amorphous SiO2 of ordinary density, built by bond switching, one CO2 molecule, at one cell's bottleneck, in a ring of 8 Si and 8 O atoms, centred 2.11 Å from the nearest atom of the undisturbed glass, closest contact C to O 2.44 Å | transition-state theory on r²SCAN+rVV10 (remark: not checked against measurements; the glass is a bond-switching model; uncertain by an order of magnitude or more; a real film may be far more permeable) | log₁₀[P/(mol m⁻¹ s⁻¹ Pa⁻¹)] (that cell, dilute gas, 200 °C) -24.0 | log₁₀[P/(mol m⁻¹ s⁻¹ Pa⁻¹)] (that cell, dilute gas, 400 °C) -21.5 | log₁₀[P/(mol m⁻¹ s⁻¹ Pa⁻¹)] (that cell, dilute gas, 900 °C) -18.8